compound; space group; case; functional; calculated band-gap energy [eV]; observed
manganese(II) oxide; Cmc2₁, #36; -3% biaxial strain in (001), no Poisson relaxation; r2SCAN0; 3.03; unstrained MnO (manganosite, Fm-3m): band gap = 3.6 eV
LaCuAgGe2; I-4m2; -; r2SCAN+rVV10; 0.00; -
TaRuN2; Pmma; -; HSE06; 0.00; -
Ta₂WCN₂; Cm, #8; -; HSE06; 0.00; -
Hg₅S₃Te₂; I-4m2, #119; keeping the Cd₅S₃Te₂ lattice; rVV10; 0.00; -
Nb₃W₂Mo; P2/m, #10; -; TM; 0.00; -
BaB2ZrO6; R-3; -; r2SCANh; 5.83; -
BaCaAg2As2; P-3m1; +2% biaxial strain in the (11-20) plane; PBEsol; 0.00; -